{"compound": "the gas-phase oxidative addition NiCl2 + SiHCl3 → NiH(SiCl3)Cl2", "method": "ωB97M-V//ωB97X-D3(BJ)", "remark": "this method missed its lab check on transition metals' reaction enthalpies; a species has a lower, rearranged form; a species has a lower isomer; a species is a high-lying quintet, not what would really form", "reaction enthalpy at 298 K [kJ/mol]": 349.9, "Gibbs energy of reaction at 100 °C and 1 bar [kJ/mol]": 390.5, "Gibbs energy of reaction at 200 °C and 1 bar [kJ/mol]": 402.7, "Gibbs energy of reaction at 300 °C and 1 bar [kJ/mol]": 414.9, "Gibbs energy of reaction at 400 °C and 1 bar [kJ/mol]": 426.9}
{"compound": "the gas-phase protolysis Sn(CH3)2F2 + HF → Sn(CH3)F3 + CH4", "method": "CCSD(T)//ωB97X-D3(BJ)", "reaction enthalpy at 298 K [kJ/mol]": -57.1}
{"compound": "gas-phase oxidative addition Mo(EtCp)2 + CH3OH → MoH(CH3O)(EtCp)2", "method": "ωB97M-V//ωB97X-D3(BJ)", "remark": "this method missed its lab check on transition metals' reaction enthalpies", "reaction enthalpy at 298 K [kJ/mol]": -98.9, "Gibbs energy of reaction at 100 °C and 1 bar [kJ/mol]": -19.2, "Gibbs energy of reaction at 200 °C and 1 bar [kJ/mol]": 1.8, "Gibbs energy of reaction at 300 °C and 1 bar [kJ/mol]": 22.5, "Gibbs energy of reaction at 400 °C and 1 bar [kJ/mol]": 43.0}
{"compound": "exchange reaction HfH2F2(g) + BH3(g) → HfH3F(g) + BH2F(g)", "method": "r2SCAN-D4//ωB97X-D3(BJ)", "remark": "not checked against measurements", "reaction enthalpy at 298 K [kJ/mol]": 97.7}